Computed values

LaPt2Zn2 (I4/mmm) was studied in N12, where its bulk modulus equals 112 GPa.
Within DFT-r2SCAN, O6Pt3Tc (Cmmm) is found to have a length of lattice vector a of 6.743 Å, a unit-cell edge length b of 9.798 Å, a lattice constant c of 3.426 Å, a mass per unit volume of 11.43 g/cm3, a nearest-neighbor distance averaged over all atoms of 2.018 Å and a shortest O–X distance (X in the first shell) of 1.980 Å.
GePtSiTi2 (I4/m) was studied in r2SCAN+SOC, where its DOS within ~0.4 eV of EF equals 0.606 states/eV per atom.
Zr2AuIn3 (R-3m) (on the lattice of Zr2AuAl3) was studied in DFT-r2SCAN, where its reflectivity at 589 nm equals 50.15 %, its real part of the complex refractive index at 589 nm equals 2.963, its extinction coefficient at 589 nm equals 2.841, its real part of the complex refractive index at 193 nm equals 1.700 and its extinction coefficient at 193 nm equals 2.691.